Calculations on an ordered monolayer of the amine C10H6F17N (R-NH2 → RNH2*, R = 1H,1H,2H,2H-perfluorodecyl) on bare (10-10)-oriented AlN surface (surface density 2.16 molecules per nm², 1 in each cell) with BEEF-vdW on rev-vdW-DF2 geometries (remark: this kind of calculation missed its lab check; such changes were mostly too negative; protons moved, so the layer isn't quite the equation's product) yield a change in work function on coating (the step in the vacuum level, with no band bending) of -0.80 eV.

With HSE06 on r2SCAN geometries, we obtain for an H atom (of a hydroxyl; nearest O at 0.984 and 1.93 Å; its O has Ga at 1.92 Å (which has 6 O), Zn at 2.03 Å (5 O), In at 2.59 Å (6 O)) at interstitial H (charge +1; as a hydroxyl; nearest metals Ga at 2.4 Å, Zn at 2.4 Å, Zn at 2.7 Å, In at 3.0 Å and In at 3.2 Å) in amorphous In-Ga-Zn oxide (In:Ga:Zn = 3:1:1) (remark: such values missed their lab check, which had only other elements; a learned potential made the glass) a quadrupole coupling C_Q of ²H of 0.242 MHz and a field-gradient asymmetry η of 0.07.

With HSE06, we obtain for F on O's site next to Nb on Hf's site in monoclinic HfO2 (P21/c) (charge 0, spin 1, on the O site with 3 Hf at a mean 2.08 Å, about C1 symmetry, nucleus: Hf with 7 O at 2.02 to 2.26 Å, 3.92 Å from the atom with the most spin) (remark: hardly checked against measurements for such a metal; the isotropic part lacks core polarization) a principal ¹⁷⁷Hf hyperfine value (smallest in size) of 3.20 MHz, a principal ¹⁷⁷Hf hyperfine value (middle in size) of 3.65 MHz and a principal ¹⁷⁷Hf hyperfine value (largest in size) of 4.06 MHz.

With RPBE on rescaled r2SCAN geometries, we obtain for an unsupported Ø 0.79 nm nanowire with [110] axial orientation, made of tantalum monocarbide (TaC) (Fm-3m, No. 225) (longitudinal transport at 300 K, one 14-atom Ta7C7 unit per period) (remark: not checked against measurements; functionals differ widely on its moments) a ballistic conductance (Fermi level shifted by -0.2 eV) of 4.35 G₀, a ballistic conductance (Fermi level shifted by -0.1 eV) of 3.90 G₀, a ballistic conductance (Fermi level shifted by +0.1 eV) of 4.64 G₀ and a ballistic conductance (Fermi level shifted by +0.2 eV) of 3.91 G₀.

With r2SCAN, we obtain for an O atom (bonded to 2 In and 1 Ga; 3.73 Å from the defect) at interstitial H (charge +1; as a hydroxyl; nearest metals Ga at 2.4 Å, Ga at 2.5 Å, Ga at 2.5 Å, Ga at 2.6 Å and In at 3.2 Å) in amorphous oxide of In and Ga in the atomic ratio 1:1 (remark: not checked against measurements; a learned potential made the glass; without the cell's charged background, about 0.2 eV higher per unit of positive charge; with the core hole its sign may differ) an initial-state O 1s binding-energy shift (relative to its element's mean in the defect-free film) of -0.08 eV and an initial-state O 1s binding-energy shift (relative to the same atom without the defect) of 0.15 eV.

Calculations on an O atom (bonded to S, and to Si of the surface; one of 2 alike) of intact adsorbed SO2 on bare Pnma-NiSi(010) (shortest cell edge along b) (surface coverage 0.89 nm⁻²) with r2SCAN+rVV10 (remark: the thin slab distorts; the surface is metastable, as it has a lower form) yield a bond length O-S of 1.62 Å, a bond length O-Si (to the surface) of 1.72 Å and a height above the adsorbate-free surface's top heavy atom of 1.6 Å.

With r2SCAN, we obtain for a W dopant on an In site adjacent to a Hf dopant on an In site in IGZO (InGaZnO4) (P2/m, No. 10) (with cation order, pair on In (6×O, ⟨d⟩ = 2.19 Å) and In (6×O, ⟨d⟩ = 2.19 Å), m = 1 μB (q = +3), 2 μB (q = +2), metastable structure for q = +2) (remark: the pair isn't bound at some charges) a mass-weighted displacement ΔQ between the charge states (+3/+2) of 4.49 amu^½ Å and a largest displacement of an atom between the charge states (+3/+2) of 0.47 Å.

Calculations on vacancy-assisted Zr migration in tantalum hemicarbide (Ta2C) (P-3m1, No. 164) (Ta-site species + V_Ta pair, chemical-potential range cut off by elemental precipitation or spontaneous vacancies, stability against other compounds not imposed) with r2SCAN (remark: this method missed its lab check; diffusion in real samples may be far faster) yield an activation energy of diffusion with equilibrium vacancies (Ta-rich) of 8.72 eV and an activation energy of diffusion with equilibrium vacancies (C-rich) of 7.63 eV.

Calculations on ZnO with 2.08% of anion sites occupied by S, in the layered hexagonal form held flat (fully relaxed Zn48O47S supercell) with r2SCAN+rVV10 (remark: not checked against measurements) yield an energy relative to the wurtzite phase of 116.3 meV per formula unit.

Calculations on a neutral N atom on Sb's site in AlSb(110) surface without adsorbates (1.61 nm² supercell) with r2SCAN+rVV10 yield a mean length of the N atom's bonds to the host (in the top atomic layer) of 1.86 Å, a mean length of the N atom's bonds to the host (in the second atomic layer) of 2.00 Å, a mean length of the N atom's bonds to the host (in the third atomic layer) of 2.02 Å, a mean length of the N atom's bonds to the host (in the fourth atomic layer) of 2.03 Å and a mean length of the N atom's bonds to the host (in the sixth atomic layer) of 2.04 Å.

Calculations on an N atom (bonded to 2 C and Zr, and to Si of the surface) of intact adsorbed ZrCp(NMe2)3 on (2×1)-reconstructed Si(100) surface with each dimer atom capped by one F (surface coverage 0.85 nm⁻²) with HSE06 ΔSCF on r2SCAN+rVV10 geometries (remark: its lab check passed, but had no case like this; at best metastable, as a reacted form is lower) yield a core-level N 1s binding energy (from the vacuum level of the adsorbate-free surface, calibrated to one measured line) of 405.01 eV.

With ωB97M-V/SMD//B3LYP-D4 with 12 explicit outer waters and a learned potential's vibrations, we obtain for the aqueous conversion of [Co(C2H5O7P2)(H2O)3] (octahedral, quintet, ligand bound by 1 alcohol O and 2 phosphoryl O, protonated at phosphoryl O ×2) to [Co(C2H5O7P2)(H2O)4] (octahedral, quintet, ligand bound by 2 phosphoryl O, protonated at phosphoryl O ×2) (balanced by liquid water; ligand, in any protonation state: 1-hydroxyethane-1,1-diphosphonate) (remark: not checked against measurements; unsure by about 10 kJ/mol; a ligand is largely a radical, so the oxidation state is only formal) a standard Gibbs energy change at 25 °C of 26.0 kJ/mol.

With r2SCAN+rVV10, we obtain for SrZrO3 (perovskite, 8 f.u.) with 1 La-for-Sr and 1 Na-for-Sr substitutions (lowest-energy ordering sampled, stress-free Pm structure, pseudocubic axes labeled so that a ≤ b ≤ c) (remark: not checked against measurements; the cell is polar, so this may be a frozen ferroelectric's response; includes local shifts around the defects) an ionic polarization from formal charges of 5.7 μC/cm².

With r2SCAN on HSE06 geometries, we obtain for a Zn dopant on an Al site adjacent to a Ga dopant on an Al site in α-aluminium oxide (R-3c, No. 167) (charge 0, spin 1/2, about C1 symmetry, nucleus: Ga with 6 O at 1.89 to 2.09 Å, part of the defect, 4.26 Å from the atom with the most spin) (remark: HSE06, which gave the structure, may spread the hole too far) a quadrupole coupling eQVzz/h of ⁶⁹Ga of 9.11 MHz and a net spin on the atom (in its Voronoi cell) of -0.001 electrons.

Calculations on an O atom (bonded to 3 In and 1 Zn at 2.04 to 2.30 Å) in amorphous oxide of In and Zn in the atomic ratio 2:1 (quenched structure 4, no defects) with r2SCAN (remark: such values missed their lab check; a learned potential made the glass) yield a quadrupole coupling C_Q of ¹⁷O of 3.09 MHz and a field-gradient asymmetry η of 0.62.

Calculations on an O atom (bonded to 1 Ga and 2 Zn; to 1 Ga and 3 Zn without the defect; 2.77 Å from the defect) at an O vacancy holding one H (charge +1; as H on metal; the missing O was bonded to 1 Ga and 3 Zn; nearest metals Zn at 1.7 Å, Zn at 2.0 Å, Ga at 2.1 Å, Zn at 2.9 Å and Ga at 3.4 Å) in amorphous oxide of Ga and Zn in the atomic ratio 1:1 with r2SCAN (remark: not checked against measurements; a learned potential made the glass; without the cell's charged background, about 0.2 eV higher per unit of positive charge; with the core hole its sign may differ) yield an initial-state O 1s binding-energy shift (relative to its element's mean in the defect-free film) of 0.35 eV and an initial-state O 1s binding-energy shift (relative to the same atom without the defect) of 0.12 eV.

Calculations on a regular Sn-Al bond with added 2 F near the interface of amorphous Al2O3 on SnO(001) (at a depth of 0.7 Å in the SnO from interface 1) with HSE06+D3(BJ) (remark: one site in one model; not checked against measurements) yield a binding energy (positive if bound) relative to 2 free F atoms (charge 0 before and after) of 8.74 eV, a binding energy (positive if bound) relative to 2 free F atoms (Fermi level at the VBM of SnO) of 8.74 eV, a binding energy (positive if bound) relative to 2 free F atoms (Fermi level at mid-gap of SnO) of 8.74 eV and a binding energy (positive if bound) relative to 2 free F atoms (Fermi level at the CBM of SnO) of 8.74 eV.

Calculations on an N atom (in C6H18N3Ti; bonded to 2 C and Ti) of the adsorbed product of the step Ti(NMe2)4 → Ti(NMe2)3* + NMe2* on bare Ir(111) slab (surface coverage 0.98 nm⁻²) with RPBE ΔSCF on r2SCAN+rVV10 geometries (remark: its lab check passed, but had no case like this; the product may have lower forms; the hole is probably overscreened in this small cell) yield a core-level N 1s binding energy (from the Fermi level, calibrated to one measured line) of 397.79 eV.

Calculations on the etch step (*As)(*AsH)(*F)InF2 → the surface without it + InF3(g) (InF3 leaving; once the site has reacted with 3 HF) on bare InAs(110) (1.57 nm² cell) with HSE06-D3(BJ)//r2SCAN+rVV10 (remark: not checked against measurements; it's only for a move to another site) yield a reaction energy (to the adsorbed products, before desorption) of 0.19 eV.

Calculations on an In atom (bonded to 5 O and 1 H; to 5 O without the defect; 2.18 Å from the defect) at an O vacancy holding one H (charge -1; as H on metal; the missing O was bonded to 2 In and 1 Ga; nearest metals In at 1.8 Å, In at 1.8 Å, Ga at 2.1 Å, In at 3.1 Å and Ga at 3.2 Å) in amorphous 4:2:3 indium-gallium-zinc oxide with LAK on r2SCAN geometries (remark: such values missed their lab check, which had only other elements; a learned potential made the glass; it may ionize in a larger cell; metals trap two of the electrons, and in HSE06 such forms are almost never as stable as charge +1) yield a quadrupole coupling C_Q of ¹¹⁵In of 163 MHz.

Calculations on cyclo[CH2CH2CH2CHCH] adsorbate on the Al-terminated (100) surface of NiAl with rev-vdW-DF2 (remark: this method missed its lab check) yield an adsorption energy (negative if bound) of -1.81 eV and a formation energy (against CH4(g) and H2(g)) of 3.00 eV.

Calculations on a (001)-stacked superlattice of perovskite-structured SrTiO3 and SrZrO3 (1+3 cation planes per period, relaxed, P1c1, axes of the pseudocubic cell with a ≤ b) with PBEsol (remark: not checked against measurements; omits the quantum motion that keeps real SrTiO3 non-polar) yield a mean polar displacement of Ti along a of 0.156 Å, a mean polar displacement of Ti along b of 0.156 Å and a mean polar displacement of Ti along c of 0.004 Å.

With r2SCAN+rVV10, we obtain for the etch step (*O)3Si(NH2) + HF(g) + H2O(g) → (*O)2SiF(NH2) + *OH + H2O(g) (HF breaking the Si-O back bond, with H2O as the proton's relay) on α-SiO2 (cristobalite) (101) functionalized with 4.9 NH2 groups per nm² (cell area 1.63 nm²) (remark: this method missed its lab check on barriers; a better way to the gas may need less; a lower path may exist; the surface is metastable, as it has a lower form) an overall barrier (largest rise from any state to a later one, desorption included) of 1.77 eV.

Calculations on the gas-phase dissociative ionization e⁻ + Co(NMe2)2 → Co(NMe2) + NMe2⁺ (rearranged) + 2 e⁻ with r2SCAN-D4//ωB97X-D3(BJ) (remark: not checked against measurements; a ground state's spin is unsure) yield a thermochemical threshold energy at 0 K of 8.90 eV.

With transition-state theory on RPBE, we obtain for a stepped Ni(100) surface with a single Sn adatom at a close-packed step (remark: the same calculation in r2SCAN+rVV10 missed its lab check on barriers) a rate per path of descending the step by a hop (25 °C) of 0.71 s⁻¹, a rate per path of descending the step by a hop (100 °C) of 230 s⁻¹, a rate per path of descending the step by a hop (250 °C) of 160000 s⁻¹ and a rate per path of descending the step by a hop (400 °C) of 6.1e+06 s⁻¹.

With PBEsol ΔSCF on HSE06 geometries, we obtain for a Si atom (bonded to 2 Si at 2.38 Å and 1 Ge at 2.56 Å; 2.0 Å from the defect's centre; 0.7 Å into the Si from the interface) at a Si vacancy (charge -1; spin moment 1 μB; 0.7 Å into the Si0.5Ge0.5 from the interface) in a stack of Si0.5Ge0.5 grown pseudomorphically on Si(001) (remark: atoms' shifts narrowly missed their lab check; one small model of the interface; the frozen core made Si's shifts 12% too large in test molecules) an initial-state part of the Si 2p shift (relative to the same atom without the defect) of 0.30 eV.

With r2SCAN, we obtain for an O atom (bonded to 3 Ga at 1.87 to 1.90 Å) in amorphous Ga2O3 (defect-free, quenched sample 7) (remark: such values missed their lab check; a learned potential made the glass) a quadrupole coupling C_Q of ¹⁷O of 6.50 MHz and a field-gradient asymmetry η of 0.36.

Calculations on one H2 molecule in vitreous ZnSnO3 with r2SCAN on r2SCAN+rVV10 geometries (remark: not checked against measurements; a learned potential made the glass; for the intact gas, which may also react with the glass; in some cells one of the path's saddles is unconfirmed, so the barrier may be too low, or a lower path may be missing, or the gas reacts beyond the saddle, or the energy may include a settling of the glass, or a lower site may be missing) yield a barrier to diffusion (highest point of the easiest path through the glass, relative to the lowest site, median over 3 cells) of 1.45 eV.

With rev-vdW-DF2, we obtain for atomic H on the Ni-terminated δ-Ni2Si(100) surface (axes b < a < c, the most weakly bound atom of an adsorbed layer of 9.6 H atoms/nm² (5 per cell), with the others left on the surface, most stable site) (remark: metastable, as a structure with two adatoms bonded lies lower) a height of H above the clean surface's top atoms of 0.70 Å, a distance from H to the nearest Ni of 1.59 Å, a distance from H to the nearest Si of 1.70 Å, a distance from H to the nearest other H of the layer of 2.19 Å and a Bader charge of H of -0.41 e.

With RPBE on r2SCAN geometries, we obtain for vacancy-assisted Rh migration in titanium monosilicide (TiSi) (Pnma, No. 62) (Ti-site substitution plus Ti vacancy, b < c < a cell convention) (remark: not checked against measurements) a solute-vacancy binding energy (positive if they attract) of 0.44 eV.

With HISS, we obtain for Cl on O's site in amorphous In-Ga-Zn oxide (In:Ga:Zn = 3:2:1) (at an O site originally bonded to Ga at 1.88 Å, Zn at 1.98 Å, In at 2.36 Å, In at 2.58 Å) (remark: a learned potential made the glass; not checked against measurements; one site in one model) a Fermi level, counted upwards from the conduction band minimum, at which the ion takes two electrons and parts into a neutral O vacancy and a distant ion (charge +1) of 0.84 eV.

Calculations on the etch step (*Ge)Ge(OH)3 + H2O(g) → *GeH + Ge(OH)4(g) (H2O breaking the last Ge-Ge back bond) on H-terminated Ge(111) (one H per surface Ge atom) (cell area 1.25 nm²) with HSE06-D3(BJ)//r2SCAN+rVV10 (remark: r2SCAN+rVV10 missed its lab check on barriers) yield an activation barrier (from the adsorbed state) of 1.86 eV, a transition-state energy (relative to the separated reactants) of 1.38 eV and a reverse barrier (from the adsorbed products) of 1.16 eV.